DFT results

[DFT-r2SCAN] Bi1 O6 Y3 (Cmc2₁): gap slope with pressure = -29.8 meV/GPa, calculated gap slope with log volume = 3.78 eV, calculated least direct gap slope with log volume = 3.78 eV, hydrostatic bulk modulus = 127 GPa